{"compound": "trigonal Ti2Nb2W3Si4N13", "space_group": "P3m1", "method": "r²SCAN", "remark": "with spin-orbit coupling", "decomposition energy (negative if stable) [meV/atom]": 51}